Calculated properties

Formula, Case, Method, Remark, Energy change on desorption of the etch product [eV]
ScF3(100) at its fivefold site, "reaction Sc(SCH3)2* + F* → Sc vacancy + ScF(SCH3)2(g) at a top Sc atom (originally bonded to 5 F), 1.62 nm² cell", ωB97M-V//r²SCAN+rVV10, not checked against measurements; a state may be metastable; includes a rearrangement of the surface; the vacancy's form may be peculiar to r2SCAN+rVV10, 6.02
fluorinated m-ZrO2(-111) with 18.0 F/nm², "reaction Zr(PMe3)* + 4 F* → Zr vacancy + ZrF4(PMe3)(g) at a top Zr atom (originally bonded to 6 F; already out on the surface, 6.4 Å from its lattice site), reconstructed surface, 1.33 nm² cell", r²SCAN+rVV10, "not checked against measurements; a state may be metastable; the surface has many rebuilt forms, and lower ones may exist; the surface is metastable, as it has a lower form", 3.28
LiF (100), "reaction Li(dmae)* → Li vacancy + Li(dmae)(g) (dmae = 2-dimethylaminoethoxide) at a top Li atom (originally bonded to 5 F), 1.18 nm² surface cell", r²SCAN+rVV10, not checked against measurements, 3.84
"(0001) surface of fluorinated α-Al2O3, 10.2 F atoms/nm²", "reaction Al(NH2)2* + F* → Al vacancy + AlF(NH2)2(g) at a top Al atom (originally bonded to 3 F and 3 O), reconstructed surface, 1.37 nm² cell", HSE06-D3(BJ)//r²SCAN+rVV10, "not checked against measurements; the surface has many rebuilt forms, and lower ones may exist", 6.37
"alpha-AlF3 (01-12), 5-fold coordinated site", "reaction Al(OH)2* + F* → Al vacancy + AlF(OH)2(g) at a top Al atom (originally bonded to 5 F), 1.92 nm² surface cell", rev-vdW-DF2//r²SCAN+rVV10, not checked against measurements, 5.43
"GaF3(01-12), fivefold site", "reaction Ga(tfac)3* → Ga vacancy + Ga(tfac)3(g) (tfac = trifluoroacetylacetonate) at a top Ga atom (originally bonded to 5 F), 2.01 nm² surface cell", r²SCAN+rVV10, not checked against measurements; a state may be metastable, 3.04
α-PdCl2(110), "reaction Pd(N2H4)2* + 2 Cl* → Pd vacancy + PdCl2(N2H4)2(g) at a top Pd atom (originally bonded to 4 Cl), 1.55 nm² cell", RPBE//r²SCAN+rVV10, not checked against measurements, 0.69
ZnF2 (110), "reaction Zn(NMe3)* + 2 F* → Zn vacancy + ZnF2(NMe3)(g) at a top Zn atom (originally bonded to 5 F), 1.65 nm² surface cell", rev-vdW-DF2//r²SCAN+rVV10, not checked against measurements, 3.65